Calculated properties

r²SCAN on a learned potential's geometries gives an excess carbon atom in a-Ti35Al15N50 (averaged over cells) (remark: an unconverged hop may be higher; a learned potential made the glass) an average hop length on the easiest percolating route of 1.2 angstrom.